Calculated properties

Task: estimate the r2SCAN meta-GGA result for the Sr₂Pd₂Pt₂P₃ (116) surface [#119].
Answer: surface energy 1.03 J/m²

Task: estimate the r²SCAN+rVV10 result for the (111) surface of Sc2SbS [Pnma].
Answer: surface energy 1.11 J/m²